First-principles data

Compound & Case & Theory & Remark & Closest-neighbor bond length of the O atom, to Hf [angstrom] & Bader charge of the O atom [e] \\
\hline
O substituting for N in a stack of amorphous HfO$_{2}$ sandwiched between TaN(001) electrodes, with 4.8 nm⁻² of excess O & N = 8.0×10¹³ cm⁻², 0.9 Å from the electrode's outermost plane at interface 1, site with 1 Hf and 5 Ta bonds & r2SCAN & one site in one model & 2.07 & -1.33 \\